{"formula": "multilayer WS2 with 4 layers ordered AbA, BcB, AbA, BaB from the bottom up", "case": "sites lettered from the bottom, anions in capitals", "xc": "HSE06 on r2SCAN+rVV10 geometries", "remark": "not checked against measurements", "layer 1 contribution to the CBM (layers counted from the bottom) [%]": 0.00, "layer 2 contribution to the CBM (layers counted from the bottom) [%]": 0.00, "layer 3 contribution to the CBM (layers counted from the bottom) [%]": 100, "layer 4 contribution to the CBM (layers counted from the bottom) [%]": 0.00}
{"formula": "4-layer stack of H-MoTe2 in AbA BcB CbC BcB stacking", "case": "sites lettered from the bottom, anions in capitals", "xc": "HSE06 on r2SCAN+rVV10 geometries", "remark": "not checked against measurements", "layer 1 contribution to the CBM (layers counted from the bottom) [%]": 14, "layer 2 contribution to the CBM (layers counted from the bottom) [%]": 33, "layer 3 contribution to the CBM (layers counted from the bottom) [%]": 38, "layer 4 contribution to the CBM (layers counted from the bottom) [%]": 15}
{"formula": "4-layer stack of InSe in AbbA BccB CaaC AbbA stacking", "case": "sites lettered from the bottom, anions in capitals", "xc": "HSE06 on r2SCAN+rVV10 geometries", "remark": "not checked against measurements", "layer 1 contribution to the CBM (layers counted from the bottom) [%]": 18, "layer 2 contribution to the CBM (layers counted from the bottom) [%]": 30, "layer 3 contribution to the CBM (layers counted from the bottom) [%]": 32, "layer 4 contribution to the CBM (layers counted from the bottom) [%]": 20}
{"formula": "4L WSe2 with the stacking sequence AbA-CaC-AcA-CaC", "case": "sites lettered from the bottom, anions in capitals", "xc": "r2SCAN+rVV10", "remark": "not checked against measurements", "layer 1 contribution to the CBM (layers counted from the bottom) [%]": 8, "layer 2 contribution to the CBM (layers counted from the bottom) [%]": 33, "layer 3 contribution to the CBM (layers counted from the bottom) [%]": 41, "layer 4 contribution to the CBM (layers counted from the bottom) [%]": 18}
{"formula": "a 4-layer stack of MoS2 in AbA CaC AbA BcB stacking", "case": "sites lettered from the bottom, anions in capitals", "xc": "HSE06 on r2SCAN+rVV10 geometries", "remark": "not checked against measurements", "layer 1 contribution to the CBM (layers counted from the bottom) [%]": 0.00, "layer 2 contribution to the CBM (layers counted from the bottom) [%]": 100, "layer 3 contribution to the CBM (layers counted from the bottom) [%]": 0.00, "layer 4 contribution to the CBM (layers counted from the bottom) [%]": 0.00}